First-principles data

- V2GaC (space group P63/mmc), (10-10) surface, 5.0 Å film: DFT-r2SCAN density of electronic states g(E) within roughly 0.2 eV on either side of the Fermi level 0.668 states/eV per atom
- NaAlP2Se6, As substituting for P in a sheet, 25% As: rev-vdW-DF2 IP 6.30 eV